DFT results

tungsten molybdenum sulfide (W$_2$MoS$_6$) [Cm], 2D sheet, 2 layers by r2SCAN+D3(BJ) → cleavage energy E$_{cl}$ 0.5 J/m²
tantalum tin selenide (TaSnSe$_4$) [P2/m], 2D sheet, 4 layers by PET-OMat-S (machine-learned potential) (remark: doubtful: it includes the strain energy of another functional's geometry) → cleavage energy E$_{cl}$ -0.1 J/m²
tetragonal AgI [P4/nmm], 2D sheet, 3 layers by PBE+D4 → cleavage energy E$_{cl}$ 0.3 J/m²
HfS$_2$Se$_2$Zr [P2/m], 2D sheet, 2 layers by PET-MAD-S 1.6+D3(BJ) (machine-learned potential) → cleavage energy E$_{cl}$ 0.4 J/m²
lead tin bromide (PbSnBr$_6$) [R3], 2D sheet, 2 layers by PET-OMAD-S+D3(BJ) (machine-learned potential) → cleavage energy E$_{cl}$ 0.3 J/m²
SSeSn [P2$_1$/m], 2D sheet, 2 layers by PBE+D3(BJ) → cleavage energy E$_{cl}$ 0.3 J/m²
In$_2$SSe [P6$_3$mc], 2D sheet, 3 layers by PBE+D3(BJ) → cleavage energy E$_{cl}$ 0.3 J/m²
hafnium titanium selenide (Hf$_3$TiSe$_8$) [C2/m], 2D sheet, 1 layer by PET-MAD-S 1.6+D3(BJ) (machine-learned potential) → cleavage energy E$_{cl}$ 0.4 J/m²
3R-MoS2 [R3m], sheet, 3 layers by r2SCAN+D3(BJ) → cleavage energy E$_{cl}$ 0.5 J/m²
InGaTe2 [P63mc], sheet, 1 layer by PBE+D3(BJ) → cleavage energy E$_{cl}$ 0.3 J/m²
lead selenide (PbSe) [Cmcm], 2D sheet, 4 layers by rev-vdW-DF2 → cleavage energy E$_{cl}$ 0.5 J/m²
HfSn2SSe5 [Cm], sheet, 1 layer by PBE+D3(BJ) → cleavage energy E$_{cl}$ 0.4 J/m²
ZrSn2S6 [C2/m], sheet, 2 layers by r2SCAN+D3(BJ) → cleavage energy E$_{cl}$ 0.3 J/m²
thallium oxide (Tl$_2$O) [R-3m], 2D sheet, 1 layer by SevenNet-l3i5+D3(BJ) (machine-learned potential) → cleavage energy E$_{cl}$ 0.4 J/m²
PdTa2S3Se3 [Cm], sheet, 2 layers by PBE+D3(BJ) → cleavage energy E$_{cl}$ 0.5 J/m²
Ga$_2$SeTe [R3m], 2D sheet, 1 layer by PET-MAD-S 1.6+D3(BJ) (machine-learned potential) → cleavage energy E$_{cl}$ 0.3 J/m²